- 4H-SiC in P63mc, S on C's site next to a vacancy of Si, in its lowest form at each charge: HSE (remark: not checked against measurements) ΔE^f (q = -1, EF = Ev, hydrostatic, ΔV/V0 = -1.5%) 165 meV, ΔE^f (q = -1, EF = Ev, hydrostatic, ΔV/V0 = +1.5%) -176 meV, E_form(ε_biax = -2%) − E_form(ε_biax = 0), (001) plane, q = -1, EF = EV 187 meV, E_form(ε_biax = +2%) − E_form(ε_biax = 0), (001) plane, q = -1, EF = EV -495 meV, formation enthalpy change of the defect in charge state -1 with uniaxial loading along [100] to -1% strain, preferred orientation, Fermi energy at the valence-band edge -31 meV, formation enthalpy change of the defect in charge state -1 with uniaxial loading along [100] to +1% strain, preferred orientation, Fermi energy at the valence-band edge -130 meV
- β-Si3N4 in P63/m, Mg on Si's site next to interstitial H, in its lowest form at each charge: HSE (remark: the supercell may bias an open shell's anisotropy; not checked against measurements) hydrostatic strain-induced shift in formation energy for charge state q = 0 at ΔV/V = -1.5% 259 meV, hydrostatic strain-induced shift in formation energy for charge state q = 0 at ΔV/V = +1.5% -261 meV, ΔE_form (-2% biaxial strain, (001) plane, q = 0) 562 meV, ΔE_form (+2% biaxial strain, (001) plane, q = 0) -636 meV, ΔE_form (-1% strain, uniaxial stress ∥ [100], q = 0, most stable orientation) 34 meV, ΔE_form (+1% strain, uniaxial stress ∥ [100], q = 0, most stable orientation) -162 meV
- Ge, substitutional Se, in its lowest form at each charge: HSE hydrostatic strain-induced shift in formation energy for charge state q = 0 at ΔV/V = -1.5% 98 meV, hydrostatic strain-induced shift in formation energy for charge state q = 0 at ΔV/V = +1.5% -101 meV, ΔE_form (-2% biaxial strain, (001) plane, q = 0) 131 meV, ΔE_form (+2% biaxial strain, (001) plane, q = 0) -208 meV, change in defect formation energy at -1% strain under uniaxial stress along [110], charge state 0 27 meV, change in defect formation energy at +1% strain under uniaxial stress along [110], charge state 0 -59 meV
- monoclinic Ga₂O₃, Cd substitutional on Ga, in its lowest form at each charge: HSE (remark: the supercell may bias an open shell's anisotropy; not checked against measurements) ΔE^f (q = +1, EF = Ev, hydrostatic, ΔV/V0 = -1.5%) 143 meV, ΔE^f (q = +1, EF = Ev, hydrostatic, ΔV/V0 = +1.5%) -145 meV, E_form(ε_biax = -2%) − E_form(ε_biax = 0), (001) plane, q = +1, EF = EV 240 meV, strain-induced shift in formation energy for charge state q = +1 with EF at the valence band maximum, uniaxial stress along [100], ε = -1% 10 meV, strain-induced shift in formation energy for charge state q = +1 with EF at the valence band maximum, uniaxial stress along [100], ε = +1% -10 meV
- quartz (SiO₂) in P3₂21, Mg substitutional on Si adjacent to an Al substitutional on Si, in its lowest form at each charge: HSE (remark: the pair may not be bound; the supercell may bias an open shell's anisotropy; not checked against measurements) ΔE^f (q = -2, EF = Ev, hydrostatic, ΔV/V0 = -1.5%) 78 meV, ΔE^f (q = -2, EF = Ev, hydrostatic, ΔV/V0 = +1.5%) -80 meV, E_form(ε_biax = -2%) − E_form(ε_biax = 0), (001) plane, q = -2, EF = EV 236 meV, E_form(ε_biax = +2%) − E_form(ε_biax = 0), (001) plane, q = -2, EF = EV -272 meV, formation enthalpy change of the defect in charge state -2 with uniaxial loading along [100] to -1% strain, preferred orientation, Fermi energy at the valence-band edge 30 meV, formation enthalpy change of the defect in charge state -2 with uniaxial loading along [100] to +1% strain, preferred orientation, Fermi energy at the valence-band edge -109 meV
- gallium arsenide (GaAs), Cr substitutional on Ga, in its lowest form at each charge: HSE ΔE^f (q = -1, EF = Ev, hydrostatic, ΔV/V0 = -1.5%) 26 meV, ΔE^f (q = -1, EF = Ev, hydrostatic, ΔV/V0 = +1.5%) -27 meV, formation energy relative to the unstrained crystal at -2% biaxial strain in the (001) plane, most stable orientation, defect charge -1, Fermi energy at the valence band edge -116 meV, formation energy relative to the unstrained crystal at +2% biaxial strain in the (001) plane, most stable orientation, defect charge -1, Fermi energy at the valence band edge -302 meV, formation enthalpy change of the defect in charge state -1 with uniaxial loading along [110] to -1% strain, preferred orientation, Fermi energy at the valence-band edge -71 meV, formation enthalpy change of the defect in charge state -1 with uniaxial loading along [110] to +1% strain, preferred orientation, Fermi energy at the valence-band edge -74 meV
- aluminum nitride (AlN), Zr substitutional on Al adjacent to a Ge substitutional on Al, in its lowest form at each charge: HSE (remark: the pair may not be bound; not checked against measurements) ΔE^f (q = +2, EF = Ev, hydrostatic, ΔV/V0 = -1.5%) 190 meV, ΔE^f (q = +2, EF = Ev, hydrostatic, ΔV/V0 = +1.5%) -181 meV, E_form(ε_biax = -2%) − E_form(ε_biax = 0), (001) plane, q = +2, EF = EV 127 meV, E_form(ε_biax = +2%) − E_form(ε_biax = 0), (001) plane, q = +2, EF = EV -115 meV, formation enthalpy change of the defect in charge state +2 with uniaxial loading along [100] to -1% strain, preferred orientation, Fermi energy at the valence-band edge 6 meV, formation enthalpy change of the defect in charge state +2 with uniaxial loading along [100] to +1% strain, preferred orientation, Fermi energy at the valence-band edge -29 meV
- θ-Al₂O₃ in C2/m, Mg substitutional on Al adjacent to a Mg substitutional on Al, in its lowest form at each charge: HSE (remark: the supercell may bias an open shell's anisotropy; not checked against measurements) ΔE^f (q = +1, EF = Ev, hydrostatic, ΔV/V0 = -1.5%) 259 meV, ΔE^f (q = +1, EF = Ev, hydrostatic, ΔV/V0 = +1.5%) -261 meV, E_form(ε_biax = -2%) − E_form(ε_biax = 0), (001) plane, q = +1, EF = EV 654 meV, E_form(ε_biax = +2%) − E_form(ε_biax = 0), (001) plane, q = +1, EF = EV -771 meV, strain-induced shift in formation energy for charge state q = +1 with EF at the valence band maximum, uniaxial stress along [100], ε = -1% 139 meV, strain-induced shift in formation energy for charge state q = +1 with EF at the valence band maximum, uniaxial stress along [100], ε = +1% -147 meV
- ordered Hf₀.₅Zr₀.₅O₂ in Pc, La substitutional on Zr adjacent to a C substitutional on O, an ordered alloy, in its lowest form at each charge: HSE (remark: the supercell may bias an open shell's anisotropy; not checked against measurements) hydrostatic strain-induced shift in formation energy for charge state q = 0 at ΔV/V = -1.5% 320 meV, hydrostatic strain-induced shift in formation energy for charge state q = 0 at ΔV/V = +1.5% -312 meV, ΔE_form (-2% biaxial strain, (001) plane, q = 0) 474 meV, change in defect formation energy at -1% strain under uniaxial stress along [100], charge state 0 97 meV
- fluorite CaF₂, O substitutional on F adjacent to a La substitutional on Ca, in its lowest form at each charge: HSE (remark: the supercell may bias an open shell's anisotropy; not checked against measurements) ΔE^f (q = +1, EF = Ev, hydrostatic, ΔV/V0 = -1.5%) 96 meV, ΔE^f (q = +1, EF = Ev, hydrostatic, ΔV/V0 = +1.5%) -92 meV, formation energy relative to the unstrained crystal at -2% biaxial strain in the (001) plane, most stable orientation, defect charge +1, Fermi energy at the valence band edge 215 meV, formation energy relative to the unstrained crystal at +2% biaxial strain in the (001) plane, most stable orientation, defect charge +1, Fermi energy at the valence band edge -147 meV, formation enthalpy change of the defect in charge state +1 with uniaxial loading along [110] to -1% strain, preferred orientation, Fermi energy at the valence-band edge 25 meV, formation enthalpy change of the defect in charge state +1 with uniaxial loading along [110] to +1% strain, preferred orientation, Fermi energy at the valence-band edge -21 meV
- monoclinic HfO₂ in P2₁/c, Ta substitutional on Hf adjacent to a Sn substitutional on Hf, in its lowest form at each charge: HSE (remark: not checked against measurements) ΔE^f (q = -1, EF = Ev, hydrostatic, ΔV/V0 = -1.5%) 212 meV, ΔE^f (q = -1, EF = Ev, hydrostatic, ΔV/V0 = +1.5%) -200 meV, E_form(ε_biax = -2%) − E_form(ε_biax = 0), (001) plane, q = -1, EF = EV 122 meV, E_form(ε_biax = +2%) − E_form(ε_biax = 0), (001) plane, q = -1, EF = EV -307 meV, strain-induced shift in formation energy for charge state q = -1 with EF at the valence band maximum, uniaxial stress along [100], ε = -1% 83 meV, strain-induced shift in formation energy for charge state q = -1 with EF at the valence band maximum, uniaxial stress along [100], ε = +1% -88 meV
- gallium nitride (GaN), interstitial Ga adjacent to an In substitutional on Ga, in its lowest form at each charge: HSE (remark: not checked against measurements) ΔE^f (q = +1, EF = Ev, hydrostatic, ΔV/V0 = -1.5%) 503 meV, ΔE^f (q = +1, EF = Ev, hydrostatic, ΔV/V0 = +1.5%) -487 meV, E_form(ε_biax = -2%) − E_form(ε_biax = 0), (001) plane, q = +1, EF = EV 606 meV, E_form(ε_biax = +2%) − E_form(ε_biax = 0), (001) plane, q = +1, EF = EV -515 meV, formation enthalpy change of the defect in charge state +1 with uniaxial loading along [100] to -1% strain, preferred orientation, Fermi energy at the valence-band edge 110 meV, formation enthalpy change of the defect in charge state +1 with uniaxial loading along [100] to +1% strain, preferred orientation, Fermi energy at the valence-band edge -123 meV